DFT results

- Cs2GeCl5Br [I4mm], +1.6% uniaxial strain along [110], other dimensions held: GGA-PBEsol energy relative to the unstrained cell 0.418 meV/atom, uniaxial stress, positive in tension 0.271 GPa
- Al₃InN₄ [No. 156], +2.4% biaxial strain parallel to (0001): r²SCAN energy relative to the unstrained cell 15.33 meV/atom, mean in-plane stress, positive in tension 8.600 GPa
- cubic tungsten(VI) oxide, +2.4% biaxial strain parallel to (111): r²SCAN energy relative to the unstrained cell 15.57 meV/atom, mean in-plane stress, positive in tension 7.552 GPa
- CdN₂Si [No. 122], -1.5% biaxial strain parallel to (001): GGA-PBEsol energy relative to the unstrained cell 3.695 meV/atom, mean in-plane stress, positive in tension -3.372 GPa
- Ge₆SSeTe₄ [No. 156], -3% biaxial strain parallel to (0001): rVV10 energy relative to the unstrained cell 13.00 meV/atom, mean in-plane stress, positive in tension -2.553 GPa
- Bi₂In₄PSb [No. 82], +3% biaxial strain parallel to (001): vdW-DF3-opt2 energy relative to the unstrained cell 9.244 meV/atom, mean in-plane stress, positive in tension 1.379 GPa
- rhombohedral lanthanum orthoferrite, +2.4% biaxial strain parallel to (0001): MACE-MPA-0 (machine-learned potential) energy relative to the unstrained cell 15.11 meV/atom, mean in-plane stress, positive in tension 7.754 GPa
- Sr2GeSe4 [Ama2], -0.75% biaxial strain in the (001) plane: GGA-PBEsol energy relative to the unstrained cell 0.482 meV/atom, mean in-plane stress, positive in tension -0.370 GPa
- AgAu₄Sn₃ [No. 25], +2% [001] uniaxial strain, lateral dimensions fixed: PET-OMat-S (machine-learned potential) energy relative to the unstrained cell 2.197 meV/atom, uniaxial stress, positive in tension 1.473 GPa
- CuAu-ordered copper aluminium diselenide, [110] axis strained uniaxially by +0.8%: vdW-DF-cx (remark: doubtful: differences from other cells or methods may come from unequal k-meshes, smearings or other settings) energy relative to the unstrained cell 0.305 meV/atom
- LuO₆Sr₂W [No. 12], +4.5% shear deformation between [100] and [010]: PET-OMAD-S (machine-learned potential) energy relative to the unstrained cell 2.370 meV/atom, shear stress 1.469 GPa
- Cu₃S₄Sb [No. 215], [111] axis strained uniaxially by +1.2%: PET-OMat-S (machine-learned potential) energy relative to the unstrained cell 0.700 meV/atom, uniaxial stress, positive in tension 0.935 GPa
- fluorite-type AuIn₂, [111] axis strained uniaxially by +1.6%: r²SCAN (remark: doubtful) energy relative to the unstrained cell 0.327 meV/atom
- brookite (titania), [001] axis strained uniaxially by -1.6%: GGA-PBEsol energy relative to the unstrained cell 1.811 meV/atom, uniaxial stress, positive in tension -3.392 GPa
- In2S3 [R-3c], +3% shear strain between [0001] and [1-100]: r²SCAN energy relative to the unstrained cell 1.394 meV/atom, shear stress 0.665 GPa
- BeCN₂ [No. 119], [001] axis strained uniaxially by +2%: r²SCAN energy relative to the unstrained cell 4.275 meV/atom, uniaxial stress, positive in tension 8.460 GPa